DFT results

According to RPBE//rev-vdW-DF2, SiHF2 adsorbed on the (131) surface of C54-phase TiSi2 with mixed Si/Ti termination (lattice parameters a < b < c) (remark: the same calculation in rev-vdW-DF2 missed its lab check) has a formation energy (against HF(g), SiH4(g) and H2(g)) of -3.12 eV.
According to r2SCAN meta-GGA, a TaN(001)/amorphous Al2O3/TaN(001) MIM structure (interface 1) (remark: one small model of the interface) has an areal density of N-Al bonds from electrode to oxide of 4.8 per nm², a mean length of N-Al bonds from electrode to oxide of 1.94 Å, an areal density of Ta-O bonds from electrode to oxide of 9.6 per nm² and a mean length of Ta-O bonds from electrode to oxide of 2.18 Å.
According to LAK on r2SCAN geometries, an In atom (bonded to 5 O; 3.70 Å from the defect) at an O vacancy holding one H (charge +1; as H on metal; the missing O was bonded to 1 In, 1 Ga and 2 Zn; nearest metals Zn at 2.0 Å, Zn at 2.0 Å, In at 2.5 Å, Ga at 2.9 Å and Ga at 3.2 Å) in amorphous indium gallium zinc oxide with an atomic ratio of In:Ga:Zn = 3:1:2 (remark: such values missed their lab check, which had only other elements; a learned potential made the glass) has a quadrupole coupling C_Q of ¹¹⁵In of 222 MHz.
According to transition-state theory on HSE06-D3(BJ)//r2SCAN+rVV10, WF6 adsorbed on model native oxide of Cu: Cu2O(100), bridging OH coverage 5.6 per nm² (1.43 nm² cell) (remark: not checked against measurements) has a Arrhenius activation energy of molecular desorption (250 °C) of 0.57 eV, a log10 of the rate constant of molecular desorption in s⁻¹ (150 °C) of 10.1, a log10 of the rate constant of molecular desorption in s⁻¹ (250 °C) of 11.5, a log10 of the rate constant of molecular desorption in s⁻¹ (350 °C) of 12.3 and a log10 of the rate constant of molecular desorption in s⁻¹ (450 °C) of 12.9.
According to rev-vdW-DF2//r2SCAN+rVV10, the reaction SiMe2(nBu)(NMe2) → C8H20NSi* + H* (by C-H scission, with the H going to the surface's N; SiMe2(nBu)(NMe2) = butyl(dimethylamino)dimethylsilane) on bare TiN(100) (1.16 nm² cell) (remark: not checked against measurements) has a reaction energy (from the separated reactants to the adsorbed products) of -0.35 eV.
According to rev-vdW-DF2//r2SCAN+rVV10, the ligand transfer F* + Ga(NMe2)3 → NMe2* + GaF(NMe2)2, which hands NMe2 to a top Hf atom (originally bonded to 5 F and 3 O) on fluorine-terminated m-HfO2(-111) with a F surface density of 18.3 nm⁻² (1.31 nm² cell) (remark: not checked against measurements; the starting site has a lower form; the surface is metastable, as it has a lower form) has an adsorption energy before reaction (negative if bound) of -0.86 eV, a reaction energy (from the separated reactants to the separated products) of 0.44 eV, a reaction energy (from the separated reactants to the adsorbed products, before desorption) of -1.11 eV, a desorption energy of the gaseous product of 1.55 eV and a reaction energy (from the separated reactants to the separated products, in the surface's lowest form found) of 0.26 eV.
According to r2SCAN+rVV10//rev-vdW-DF2, the reaction Al(CH3CH(CH2)CH3)2(iPr-amd)* → Al(CH3CH(CH2)CH3)2* + iPr-amd* on Al-terminated θ-CuAl2(001) (iPr-amd: N,N'-diisopropylacetamidinate) (remark: this method puts whole depositions too far uphill) has a reaction energy (each species adsorbed separately) of -0.25 eV.
According to transition-state theory on rev-vdW-DF2//r2SCAN+rVV10, the reaction MoCl5 → MoCl5* (between the inhibitors) at a full inhibitor layer of iodoethane (bound by EtI → C2H4* + I* + ½ H2; 2.7 per nm²) on pristine W(110) (1.48 nm² cell, gas at 10 Pa) (remark: not checked against measurements; from a constrained structure, not a true saddle; the adsorbed precursor is ionized, so this holds only at about one per cell; the inhibitors move aside, over an unknown barrier; the product can fall back, so it assumes a further step that takes 1 s; the top may be a constrained point on the way into the layer; with estimated vibrations) has a log10 of the net rate per site in s⁻¹, ignoring competing reactions (250 °C) of 4.1, a log10 of the net rate per site in s⁻¹, ignoring competing reactions (400 °C) of 1.4 and a log10 of the net rate per site in s⁻¹, ignoring competing reactions (550 °C) of -1.5.
At the PBE0-D3(BJ)//ωB97X-D3(BJ) level, the gas-phase ion-pair formation e⁻ + GaEt → Ga⁺ + C2H5⁻ + e⁻ (remark: not checked against measurements) shows a thermochemical threshold energy at 0 K of 8.75 eV.
According to PW6B95-D3(BJ)//ωB97X-D3(BJ), the vapor-phase ligand metathesis of RhCl(CO)2 with Si2H6 giving RhH(CO)2 and SiH3SiH2Cl (remark: not checked against measurements; one step's saddle wasn't found in DFT) has a transition-state enthalpy at 298 K (relative to the separated reactants, singlet path, step 2 of 2) of -57.9 kJ/mol.
According to HSE06 hybrid DFT, LuPdSn (space group P-62m, #189) (r2SCAN structure) has a product ρλ of resistivity and mean free path (constant mean free path, along a) of 45.7 ×10⁻¹⁶ Ω m², a product ρλ of resistivity and mean free path (constant mean free path, along c) of 11.0 ×10⁻¹⁶ Ω m² and a product ρλ of resistivity and mean free path (constant mean free path, from the conductivity's mean over directions) of 22.2 ×10⁻¹⁶ Ω m².
At the RPBE-D3//r2SCAN+rVV10 level, Si(100)-(2×1) with one OH and one H on each dimer (OH all on the same side of the row) and adsorbed MoOCl4 (coverage 0.85 per nm², intact) (remark: not checked against measurements; the gap nearly closes, so it's sensitive to the cell and method; at best metastable, as a reacted form is lower in r2SCAN+rVV10) shows an adsorption energy (negative if bound) of -1.09 eV.